r²SCAN+rVV10 run on C16H16Cl2N4 (space group #2) finished: formation energy = -0.04 eV atom⁻¹
r²SCAN run on V3P (space group #86) finished: formation energy = -0.74 eV atom⁻¹
r²SCAN run on Ba2In2Ga (space group #12) finished: formation energy = -0.55 eV atom⁻¹
r²SCAN+rVV10 run on Sn6GeF16 (space group #15) finished: formation energy = -2.52 eV atom⁻¹
r²SCAN run on Y2Ta2C3 (space group #12) finished: formation energy = -0.59 eV atom⁻¹
r²SCAN run on LaY2Ni2B2N3 (space group I4/mmm) finished: formation energy = -1.23 eV atom⁻¹
r²SCAN run on V2W4Mo3 (space group #164) finished: formation energy = -0.08 eV atom⁻¹
r²SCAN+rVV10 run on TiSe2 (space group #194) finished: formation energy = -1.24 eV atom⁻¹
r²SCAN run on LaRhCu (space group #74) finished: formation energy = -0.50 eV atom⁻¹
r²SCAN run on Ca2Pt9Ga6 (space group #191) finished: formation energy = -0.78 eV atom⁻¹
r²SCAN run on ordered Mg0.5Zn0.5AgGa (space group #11) finished: formation energy = -0.02 eV atom⁻¹
r²SCAN run on TiPdAg2 (space group #99) finished: formation energy = -0.18 eV atom⁻¹
r²SCAN+rVV10 run on C6H7NO3S (space group #29) finished: formation energy = -0.40 eV atom⁻¹
r²SCAN run on Ca4Pd3 (space group #12) finished: formation energy = -0.57 eV atom⁻¹
r²SCAN run on Ca3Cd2O5 (space group #12) finished: formation energy = -2.45 eV atom⁻¹
r²SCAN run on CrNi5Zn4 (space group P4/mmm) finished: formation energy = -0.19 eV atom⁻¹
r²SCAN+rVV10 run on C10H4F2I2N2 (space group #15) finished: formation energy = -0.09 eV atom⁻¹
r²SCAN+rVV10 run on C9H4S4 (space group C2/c) finished: formation energy = 0.13 eV atom⁻¹
r²SCAN run on Sc5InGa6 (space group #71) finished: formation energy = -0.55 eV atom⁻¹
r²SCAN run on Pd6Zn5Al (space group #71) finished: formation energy = -0.65 eV atom⁻¹
r²SCAN run on double perovskite Ba2DySbO6 finished: formation energy = -2.96 eV atom⁻¹
r²SCAN run on YScMo2 (space group #99) finished: formation energy = 0.11 eV atom⁻¹
r²SCAN run on DyOsB4 (space group #55) finished: formation energy = -0.65 eV atom⁻¹
r²SCAN+U run on MgCr7(SO4)12 (space group #1) finished: formation energy = -1.80 eV atom⁻¹
r²SCAN run on Y5CuZn4 (space group #123) finished: formation energy = -0.35 eV atom⁻¹
r²SCAN run on FeCoRuAl (space group #216) finished: formation energy = -0.36 eV atom⁻¹
r²SCAN+rVV10 run on BaIn2Bi (space group #63) finished: formation energy = -0.58 eV atom⁻¹
r²SCAN run on Li2Sr2ZrS5 (space group #12) finished: formation energy = -2.00 eV atom⁻¹
r²SCAN run on Sr4Pd4Si (space group #86) finished: formation energy = -0.61 eV atom⁻¹
r²SCAN run on CaMnZnH6 (space group P63/mmc) finished: formation energy = -0.21 eV atom⁻¹
r²SCAN+rVV10 run on NaBeCl3 (space group #2) finished: formation energy = -1.87 eV atom⁻¹
r²SCAN run on YPd2Zn4 (space group #136) finished: formation energy = -0.56 eV atom⁻¹